monoclinic AlNbO4 (space group C2/m), Hf substituting for Al, 25% Hf by PBEsol+DMFT → highest long-lived on-site d-electron moment in the paramagnetic (PM) phase 0.762 Bohr magnetons, maximum short-time (τ = 0) d-shell moment 1.510 Bohr magnetons
(101) Nb3Pd2 surface (space group I4/mmm), thickness t = 8.3 Å by optB88-vdW → E_vac − EF 4.44 eV